First-principles data

Task: estimate the DFT-r2SCAN result for RuIrB2 (space group P-6m2).
Answer: formation energy -0.30 eV/atom

Q: What does DFT-r2SCAN give for Na2BaSnO4 (space group I-42m, no. 121)?
A: The formation energy is -2.07 eV/atom.

Task: estimate the r2SCAN+rVV10 result for RaIrCl6 (space group C2/c, no. 15).
Answer: formation energy -1.56 eV/atom

Task: estimate the DFT-r2SCAN result for Rb3PbF6 (space group P21/c, no. 14).
Answer: formation energy -2.68 eV/atom

Q: What does DFT-r2SCAN give for ScFe2SiC (space group Cmcm, no. 63)?
A: The formation energy is -0.42 eV/atom.

Q: What does DFT-r2SCAN give for La4IrIn2 (space group C2/m, no. 12)?
A: The formation energy is -0.64 eV/atom.

Task: estimate the DFT-r2SCAN result for CuAu2F12 (space group C2/c, no. 15).
Answer: formation energy -1.18 eV/atom

Task: estimate the r2SCAN+rVV10 result for K3DySc2Te6 (space group C2/m, no. 12).
Answer: formation energy -1.54 eV/atom

Task: estimate the DFT-r2SCAN result for Zr4AuC2 (space group Cmcm, no. 63).
Answer: formation energy -0.80 eV/atom

Task: estimate the r2SCAN+U result for RaLaNiRuO6 (space group I-4, no. 82).
Answer: formation energy -2.29 eV/atom

Task: estimate the DFT-r2SCAN result for Y3ZrAl8 (space group P3m1, no. 156).
Answer: formation energy -0.56 eV/atom

Q: What does r2SCAN+U give for BaCaCuF6 (space group Imma, no. 74)?
A: The formation energy is -3.40 eV/atom.